Computed values

PBEsol predicts that BaY (space group Cmmm, #65) has a D(E) averaged from about 0.2 eV below to about 0.2 eV above E$_{F}$ of 1.825 states/eV per atom, a ⟨v$_{F}$⟩ of 2.132 10⁵ m/s, a Drude plasma energy ħω_p averaged over directions of 2.935 eV and an orientationally averaged ρλ figure of merit of 16.06 10⁻¹⁶ Ω m².